DFT results

- LaBi2 (space group Cmcm), (021) surface: RPBE RPBE-calculated nitrogen adsorption energy ΔE_N* 0.30 eV
- Eu3HgO (space group Pm-3m), (100) surface: RPBE RPBE-calculated nitrogen adsorption energy ΔE_N* -0.80 eV
- Mg₁₇InAl₁₁ (space group Cm), (110) slab: RPBE RPBE-calculated nitrogen adsorption energy ΔE_N* -0.62 eV
- Ca₂Ag₁₂Ga₅ (space group R3̄m), (112̄0) slab: RPBE (remark: relaxed again to a volume 8% larger than its try's) RPBE-calculated nitrogen adsorption energy ΔE_N* 0.32 eV